DFT results

| compound | symmetry | system | theory | remark | result |
|---|---|---|---|---|---|
| TiC | No. 225 | Zn(i) defect | optB86b-vdW on r2SCAN geometries | not checked against measurements; it pushes an atom of C off its site | E_sol(Zn) vs. bulk Zn 5.82 eV |
| Ta2C | P-3m1 | interstitial Mo | r2SCAN | not checked against measurements | E_sol(Mo) vs. bulk Mo 7.65 eV |
| Ti5Si3 | No. 193 | Li(Ti) defect, lowest-energy inequivalent site | RPBE on r2SCAN geometries | not checked against measurements | E_sol(Li), μ_Li = E_bulk(Li), μ_Ti = E_bulk(Ti) 1.41 eV |
| Rh | Fm-3m | Li on Rh's site | PBEsol on r2SCAN geometries | not checked against measurements | E_sol(Li) vs. bulk Li 0.03 eV |
| low-k organosilicate glass (SiCOH) with a 1:1 CH3:Si ratio (Si22C22O33H66 supercell) | - | one H2 molecule, most stable site in a single supercell, center 2.7 Å from the nearest unperturbed host atom, shortest guest–host distance d(H–H) = 2.46 Å | r2SCAN+rVV10 | not checked against measurements; the glass is a bond-switching model | E(host + dissolved gas) − E(host) − E(free gas) -0.11 eV; zero-point energy (ZPE) contribution to the energy of solution 0.05 eV |
| one Zn interstitial in organosilicate glass (SiCOH) with one CH3 per Si | - | charge q = +1, E_F − E_VBM = E_g/2, mean of the per-cell minimum-energy sites | r2SCAN | not checked against measurements; the glass is a bond-switching model | incorporation energy with respect to bulk Zn 2.62 eV; E_sol vs. isolated Zn atom 1.14 eV |
| added Al atom in a-TiSi | - | atom relaxed after insertion at the largest voids, unweighted mean over sites | r2SCAN | not checked against measurements; a learned potential made the glass | incorporation energy with respect to bulk Al 0.57 eV |
| amorphous SiC:H dielectric whose H atomic fraction is 42% (represented by Si40C44H60) | - | one HCl molecule, guest in the most stable position of one cell, its centre 2.29 Å from the nearest atom of the empty glass, nearest guest–host pair H–C at 1.70 Å | r2SCAN+rVV10 | not checked against measurements; the glass is a bond-switching model; for the intact gas, which may also react with the glass | E(host + dissolved gas) − E(host) − E(free gas) -0.13 eV; zero-point energy (ZPE) contribution to the energy of solution 0.05 eV |
| InGaZnO4 in non-crystalline form | - | one H2 molecule, guest in the most stable position of one cell, its centre 2.14 Å from the nearest atom of the empty glass, nearest guest–host pair H–O at 1.84 Å | r2SCAN on r2SCAN+rVV10 geometries | not checked against measurements; a learned potential made the glass; for the intact gas, which may also react with the glass; the energy may include a settling of the glass | E(host + dissolved gas) − E(host) − E(free gas) 0.45 eV |
| MoSi2 | No. 139 | Li(Si) defect, rich conditions defined by equilibrium with the elemental solids or by vacancy formation energies falling to zero, other intermetallic or compound phases disregarded | r2SCAN | not checked against measurements; may not be converged with the cell's size | dissolution energy of Li from bulk Li (Mo-rich) 0.25 eV; dissolution energy of Li from bulk Li (Si-rich) 0.96 eV |
| amorphous C96H54 (a-C:H, [H] = 36 at.%) | - | one CO2 molecule, guest in the most stable position of one cell, its centre 2.25 Å from the nearest atom of the empty glass, nearest guest–host pair O–H at 2.31 Å | r2SCAN+rVV10 | not checked against measurements; the glass is a bond-switching model; for the intact gas, which may also react with the glass | E(host + dissolved gas) − E(host) − E(free gas) -0.30 eV; zero-point energy (ZPE) contribution to the energy of solution 0.03 eV |
| added Zn atom in a-LaAlO3 | - | charge q = +1, E_F − E_VBM = E_g/2, mean of the per-cell minimum-energy sites | r2SCAN | not checked against measurements; a learned potential made the glass | incorporation energy with respect to bulk Zn 1.06 eV; E_sol vs. isolated Zn atom -0.41 eV |
| amorphous Si36O75H6 cell representing SiO2 with one OH per six silicon atoms | - | one CO2 molecule, most stable site in a single supercell, center 3.02 Å from the nearest unperturbed host atom, shortest guest–host distance d(O–O) = 2.83 Å | rev-vdW-DF2 on r2SCAN+rVV10 geometries | not checked against measurements; the glass is a bond-switching model | E(host + dissolved gas) − E(host) − E(free gas) -0.31 eV |
| an extra Al atom in amorphous Ta36Si14N50 | - | relaxed from the largest voids, mean over sites | r2SCAN | not checked against measurements; a learned potential made the glass; the glass settled further at some sites | incorporation energy with respect to bulk Al -0.61 eV |
| sp²-bonded a-BN | - | one Kr atom, guest in the most stable position of one cell, its centre 3.07 Å from the nearest atom of the empty glass, nearest guest–host pair Kr–B at 3.14 Å | r2SCAN+rVV10 | not checked against measurements; the glass is a bond-switching model | E(host + dissolved gas) − E(host) − E(free gas) -0.27 eV; zero-point energy (ZPE) contribution to the energy of solution 0.01 eV |
| added In atom in a-InGaZnO4 | - | charge q = +3, E_F − E_VBM = E_g/2, mean of the per-cell minimum-energy sites | r2SCAN+rVV10 on r2SCAN geometries | not checked against measurements; a learned potential made the glass | incorporation energy with respect to bulk In -2.96 eV; E_sol vs. isolated In atom -5.61 eV |
| CoSi | No. 198 | O trapped at a vacancy of Co, 2 Si and 1 Co around the O atom, energy to form the vacancy counted, O2 gas as the O source, removed Co placed in a pure Co reservoir | RPBE on rescaled r2SCAN geometries | not checked against measurements | solution energy without ZPE correction 1.24 eV; heat of solution with the ZPE correction calculated in r2SCAN 1.29 eV |
| TaN | P-6m2 | Al on N's site | r2SCAN | not checked against measurements; may not be converged with the cell's size | Al impurity formation energy, referenced to bulk Al and N2 9.92 eV |
| amorphous SiOₓ with x = 1.5 (modelled as Si44O66) | - | one H2O molecule, at one cell's lowest site, centred 2.77 Å from the nearest atom of the undisturbed glass, closest contact H to O 1.92 Å | PBE0-D3(BJ) on r2SCAN+rVV10 geometries | not checked against measurements; the glass is a bond-switching model | E(host + dissolved gas) − E(host) − E(free gas) -0.57 eV |
| TaSi2 | P6222 | Li on Si's site | PBEsol on r2SCAN geometries | not checked against measurements | E_sol(Li), μ_Li = E_bulk(Li), μ_Si = E_bulk(Si) 1.06 eV |
| added K atom in a-In2O3 | - | charge q = +1, E_F − E_VBM = E_g/2, mean of the per-cell minimum-energy sites | PBEsol on r2SCAN geometries | not checked against measurements; a learned potential made the glass | incorporation energy with respect to bulk K -1.76 eV; E_sol vs. isolated K atom -2.69 eV |
| NiSi | No. 62 | Ag(Ni) defect, rich conditions defined by equilibrium with the elemental solids or by vacancy formation energies falling to zero, other intermetallic or compound phases disregarded | RPBE on r2SCAN geometries | not checked against measurements | dissolution energy of Ag from bulk Ag (Ni-rich) 2.43 eV; dissolution energy of Ag from bulk Ag (Si-rich) 1.50 eV |
| amorphous SiO2 of low density | - | one He atom, at one cell's lowest site, centred 3.17 Å from the nearest atom of the undisturbed glass, closest contact He to O 3.17 Å | rev-vdW-DF2 on r2SCAN+rVV10 geometries | not checked against measurements; the glass is a bond-switching model | E(host + dissolved gas) − E(host) − E(free gas) -0.05 eV |
| amorphous SiOCN (hydrogen content 11 at.%, cell composition Si40O40N18C10H14) | - | one Kr atom, guest in the most stable position of one cell, its centre 2.87 Å from the nearest atom of the empty glass, nearest guest–host pair Kr–H at 2.81 Å | PBE0-D3(BJ) on r2SCAN+rVV10 geometries | not checked against measurements; the glass is a bond-switching model | E(host + dissolved gas) − E(host) − E(free gas) -0.37 eV |